First-principles data

We ran r²SCAN on MnPt<sub>2</sub>O<sub>6</sub> [P-31m] and found that its energy offset ΔE to the next same-spin valence band is 0.00 eV.
We ran r²SCAN on Ba<sub>2</sub>AgTaO<sub>6</sub> [Fm-3m] and found that its energy offset ΔE to the next same-spin valence band is 0.00 eV.
When Er3NiGaS7 [P63] is calculated with r²SCAN, the energy offset ΔE to the next same-spin valence band is 0.00 eV.
We ran r2SCAN+rVV10 on K<sub>3</sub>Cr<sub>2</sub>P<sub>3</sub>S<sub>12</sub> [P2<sub>1</sub>/c] and found that its energy offset ΔE to the next same-spin valence band is 0.00 eV.
We ran r²SCAN on NaIrAsO<sub>6</sub> [P-31c] and found that its energy offset ΔE to the next same-spin valence band is 0.00 eV.
We ran r2SCAN+U on SrMn<sub>2</sub>(P<sub>2</sub>O<sub>7</sub>)<sub>2</sub> [P-1] and found that its energy offset ΔE to the next same-spin valence band is 0.12 eV.
When Na<sub>4</sub>FeI<sub>6</sub>F [F-43m] is calculated with r2SCAN+U+rVV10, the energy offset ΔE to the next same-spin valence band is 0.00 eV.
When Am<sub>5</sub>As<sub>2</sub>O<sub>10</sub>Cl [C2/m] is calculated with r²SCAN, the energy offset ΔE to the next same-spin valence band is 0.02 eV.
We ran r²SCAN on K<sub>2</sub>NpW<sub>3</sub>O<sub>12</sub> [R-3m] and found that its energy offset ΔE to the next same-spin valence band is 0.02 eV.
When AuV<sub>2</sub>S<sub>4</sub> [Imm2] is calculated with r²SCAN, the energy offset ΔE to the next same-spin valence band is 0.00 eV.
When Cu<sub>6</sub>CrO<sub>8</sub> [Pm-3] is calculated with r2SCAN+U, the energy offset ΔE to the next same-spin valence band is 0.10 eV.
When LaAcFeN<sub>3</sub> [P2<sub>1</sub>/m] is calculated with r²SCAN, the energy offset ΔE to the next same-spin valence band is 0.27 eV.
When SbH2Cl6 [C2/c] is calculated with r2SCAN+rVV10, the energy offset ΔE to the next same-spin valence band is 0.17 eV.
When RbNpVO<sub>6</sub> [C2] is calculated with r²SCAN, the energy offset ΔE to the next same-spin valence band is 1.14 eV and the energy separation between the spin-up and spin-down valence-band maxima is 0.88 eV.
When HgIr2O6 [C2/m] is calculated with r²SCAN, the energy offset ΔE to the next same-spin valence band is 0.07 eV.
When NiGeIrO<sub>6</sub> [P-31c] is calculated with r2SCAN+U, the energy offset ΔE to the next same-spin valence band is 0.02 eV.
When NiRhSe<sub>6</sub> [P-1] is calculated with r²SCAN, the energy offset ΔE to the next same-spin valence band is 0.19 eV.
When FeMo<sub>2</sub>S<sub>4</sub> [C2/c] is calculated with r²SCAN, the energy offset ΔE to the next same-spin valence band is 0.05 eV.
We ran r²SCAN on Na<sub>2</sub>Ca<sub>2</sub>ReO<sub>6</sub> [C2/m] and found that its energy offset ΔE to the next same-spin valence band is 2.50 eV.
When Os2OF8 [C2/m] is calculated with r2SCAN+rVV10, the energy offset ΔE to the next same-spin valence band is 0.00 eV.
When Na<sub>3</sub>CePu<sub>2</sub>S<sub>6</sub> [C2/m] is calculated with r²SCAN, the energy offset ΔE to the next same-spin valence band is 0.49 eV and the energy separation between the spin-up and spin-down valence-band maxima is 2.19 eV.
We ran r2SCAN+rVV10 on K<sub>2</sub>IrBr<sub>4</sub>F<sub>2</sub> [C2/m] and found that its energy offset ΔE to the next same-spin valence band is 0.10 eV.
We ran r2SCAN+U+rVV10 on CsAg2CrCl8 [P-1] and found that its energy offset ΔE to the next same-spin valence band is 0.14 eV.
When Ba<sub>6</sub>Mn<sub>5</sub>O<sub>16</sub> [Cmce] is calculated with r2SCAN+U, the energy offset ΔE to the next same-spin valence band is 0.00 eV.
We ran r2SCAN+U on KFePdO<sub>4</sub> [P2/m] and found that its energy offset ΔE to the next same-spin valence band is 0.48 eV.
We ran r2SCAN+U+rVV10 on Tl2CaMnCl6 [R-3] and found that its energy offset ΔE to the next same-spin valence band is 0.00 eV.
We ran r2SCAN+U on NaMnPdO4 [Imma] and found that its energy offset ΔE to the next same-spin valence band is 0.90 eV.
When La2IrO6 [P21/c] is calculated with r²SCAN, the energy offset ΔE to the next same-spin valence band is 0.06 eV.
When NiSbF5 [P-1] is calculated with r2SCAN+U, the energy offset ΔE to the next same-spin valence band is 0.04 eV.
We ran r2SCAN+U+rVV10 on Tl<sub>3</sub>In<sub>3</sub>CrBr<sub>8</sub> [C2/m] and found that its energy offset ΔE to the next same-spin valence band is 0.01 eV.
When AgMg<sub>3</sub>(CO<sub>3</sub>)<sub>4</sub> [C2] is calculated with r²SCAN, the energy offset ΔE to the next same-spin valence band is 0.02 eV.
When TlFe<sub>2</sub>Br<sub>8</sub> [C2/m] is calculated with r2SCAN+U+rVV10, the energy offset ΔE to the next same-spin valence band is 0.69 eV.